Calculated properties

formula; functional; remark; thermochemical threshold E_th(0 K) [eV]
gas-phase EI fragmentation SnF4(NH3) + e⁻ → [SnF3(NH3)]⁺ + F + 2e⁻; CCSD(T)//ωB97X-D3(BJ); not checked against measurements; 12.60